Crystal, Space group, System, Functional, Remark, Result
cubic Y₂O₃, -, "(Hf_Y–Ge_Y) defect complex, net charge 0, on 6-fold Y (Y–O distance 2.28 Å) and 6-fold Y (Y–O distances 2.25 to 2.33 Å) sites", DFT-r2SCAN, -, QTAIM charge of a single Y atom 4.5 Å away from the defect centre 2.20 e; QTAIM charge of a single Y atom 4.6 Å away from the defect centre 2.19 e; QTAIM charge of a single Y atom 5.2 Å away from the defect centre 2.20 e
quartz-type GeO₂, -, "(Y_Ge–Y_Ge) defect complex, charge 0, atom: Y with 6 O at 2.10 to 2.85 Å, part of the defect", DFT-r2SCAN, -, QTAIM atomic charge of Y in the ground state 2.29 e
Ta₄N₃, I4/mmm, "Y_Ta center, B1-derived structure with ordered vacancies, energetically preferred inequivalent site", DFT-r2SCAN, -, Y Bader charge 1.68 e; atomic magnetic moment of yttrium 0 μ_B; V_rel 6.3 Å3; nearest Y–N separation 2.28 Å
an extra Y atom in amorphous LaAlO3, -, "charge +3, mean over cells", DFT-r2SCAN, a learned potential made the glass, Bader net charge qB of Y at the top of the migration barrier 2.12 e; total magnetization at the diffusion saddle point 0.0 μ_B; shortest interatomic distance to Y at the migration transition state 2.10 Å; glass strain energy at the top of the migration barrier 7.61 eV